Simulation summary

the V_O + 2F defect close to the orthorhombic Hf0.5Zr0.5O2(100)/amorphous Al2O3 interface (at a depth of 0.0 Å in amorphous Al2O3 from interface 1) was studied in DFT (r2SCAN) (remark: one site in one model; a lower structure may be missing; not checked against measurements), where its binding energy (positive if bound) relative to 2 free F atoms (Fermi level at mid-gap of orthorhombic Hf0.5Zr0.5O2) equals 9.41 eV. substitutional S at the Ti site 2.8 Å below the Si/Ti-terminated C54-TiSi2(131) surface (S relaxes to an off-site position, axes chosen so that a < b < c) was studied in RPBE on rescaled rev-vdW-DF2 geometries (remark: the same calculation in rev-vdW-DF2 missed its lab check on pure metals; metastable, as a structure with a displaced host atom lies lower), where its substitution energy (S taken from gaseous H2S minus H2, Ti returned to solid Ti) equals 3.98 eV and its segregation energy (from the like site 4.6 Å deep, negative if this site is favored) equals 0.09 eV. An In atom (bonded to 6 O; 3.33 Å from the defect) at an O vacancy with one H 4.6 Å away (charge +1; as H on metal; the missing O was bonded to 1 In and 3 Zn; the metals nearest to the vacant site are Zn at 1.9 Å, Zn at 2.3 Å, In at 2.6 Å, Zn at 2.9 Å and Ga at 3.2 Å) in amorphous InGaZnO4 (cooled at 270 K/ps) was studied in DFT (r2SCAN) (remark: such values missed their lab check, which had only other elements; a learned potential made the glass; includes a lasting rearrangement of the glass), where its quadrupole coupling C_Q of ¹¹⁵In equals 277 MHz and its field-gradient asymmetry η equals 0.33. Within TASK, an As-vacancy defect close to the HfO2-on-GaAs(001) interface (GaAs termination: Ga) (GaAs side of interface 1 (upper cation-terminated (001) face, against HfO2), 7.6 Å deep, coordinated by 4 Ga) (remark: one site in one model; a metastable level in HSE06; the same calculation in HSE06 missed its lab check) is found to have a transition level above valence band of GaAs (+1/0) of 0.56 eV and a transition level above valence band of GaAs (0/-1) of 0.42 eV. Within r2SCAN on r2SCAN+rVV10 geometries, the reaction La-O + H2 → La-H + H-O of one molecule with one La-O bond in a-LaAlO3 (single site chosen for a low-energy product: bond length 2.22 Å, La under attack bound to 6 O, departing O bound to 3 La with angles of 118° and 127° to that bond) (remark: not checked against measurements; a learned potential made the glass; the search is unsure in glasses with a metal) is found to have an energy of the molecule beside the bond before it reacts (relative to the free gas and the empty glass) of 0.17 eV. Within DFT (r2SCAN), a B(N) center in h-BN (net spin moment: 1 μB for charge +1, 0 μB for charge 0) (remark: from an extrapolated curve; such values missed their lab check) is found to have a relaxation energy (charge +1, from the geometry of charge 0) of 0.63 eV. SiHI2 adsorbed on Si-terminated NbSi2(10-12) precovered with 5.2 I per nm² (surface cell area 1.53 nm²) was studied in RPBE//rev-vdW-DF2 (remark: the same calculation in rev-vdW-DF2 missed its lab check on clean surfaces; the surface itself rearranges), where its formation energy (against HI(g), SiH4(g) and H2(g)) equals -0.55 eV. Within HISS, the Ge dangling bond backed by Ge_2O, with added SH, in the interface region of Al2O3 on a Ge(001) substrate (0.8 Å into the germanium from its upper (001) interface with Al2O3 (interface 1)) (remark: one site in one model; shallow levels aren't counted; a lower structure may be missing) is found to have a stable charge across the gap of Ge of 0.00 e. The Y(Hf)-Cu(i) associate in monoclinic HfO2 (space group P2_1/c, No. 14) (in the q = -2 charge state) was studied in DFT (r2SCAN), where its Bader charge of O (one atom 3.7 Å from the defect's centre) equals -1.30 e, its Bader charge of Hf (one atom 3.9 Å from the defect's centre) equals 2.47 e, its Bader charge of O (one atom 4.2 Å from the defect's centre) equals -1.31 e and its Bader charge of O (one atom 4.6 Å from the defect's centre) equals -1.30 e. interstitial fluorine in amorphous indium gallium zinc oxide (In:Ga:Zn = 1:4:1) (averaged over sites) was studied in HISS + transition-state theory with r2SCAN prefactors (remark: a learned potential made the glass; not checked against measurements; a lower hop is often missed; one hop doesn't show how mobile it is), where its log10 of the lowest-barrier hop's rate per second (charge -1, F moves to another place, at 100 °C) equals -2.8, its log10 of the lowest-barrier hop's rate per second (charge -1, F moves to another place, at 250 °C) equals 1.7 and its log10 of the lowest-barrier hop's rate per second (charge -1, F moves to another place, at 400 °C) equals 4.2. Within r2SCAN+rVV10 on rev-vdW-DF2 geometries, an ordered monolayer of the carboxylic acid C5H10O2 (R-COOH → RCOO* + ½ H2, R = butyl) on bare Ni(111) (4.81 molecules per nm², 1 per cell) (remark: not checked against measurements) is found to have a reaction energy per molecule (from the uncoated surface and the gas, negative if favourable) of -1.46 eV and a work function of the uncoated surface of 5.02 eV. Within B3LYP-D4/C-PCM, the first intermediate in the aqueous cleavage of the Si-N bond of Si(NH2)2(OH)-N(SiH3)2 (a cluster model of silicon nitride) by H3PO4 with H3O⁺ (3 further explicit waters, etchant at 1 mol/L, its parts already together, associative path; at this point: adduct) is found to have a Si-N distance (bond to the leaving group) of 1.749 Å.